DFT results

- Sc5MnCu4(110) slab [P4/mmm, No. 123], 6.7 Å film: HSE06 hybrid DFT computed bandgap energy 0.00 eV
- ScTi7In2C4P2 [P3m1, No. 156], middle pair: r2SCAN meta-GGA lattice parameter along the a axis 6.371 angstrom, c 12.92 angstrom, shortest Sc–Sc distance 4.484 angstrom
- TaV2Co5(100) slab [I4/mmm, No. 139], 7.2 Å film: BEEF-vdW work function φ 4.66 eV
- WMo3S4Te4 [Pmm2], neutral Mo vacancy (next to 2 S and 4 Te), 24-atom cell: HSE06 hybrid DFT computed energy separation between the highest filled and lowest empty states 0.000 eV
- ordered WS1.5Te0.5, substitutional Se impurity at the S site (site 2 of 3) in a sheet, 16.7% Se: DFT (PBEsol) (remark: doubtful) EA 4.29 eV
- ilmenite-type LiNbO3 [R-3], Pd substituting for Li, 1 in 8: PBEsol+DMFT largest screened d-shell local moment in the paramagnetic phase 0.870 μ_B, maximum equal-time d-shell moment 1.014 μ_B
- Fe6ZnInN2 [Fm-3m, No. 225]: DFT (PBEsol) lattice parameter along the a axis 7.540 angstrom
- Sr2TaNO3 [Cmcm]: SevenNet-0 (machine-learned potential) G_H 60.90 GPa, Young's modulus E in the Hill approximation 154.7 GPa, ν_VRH 0.270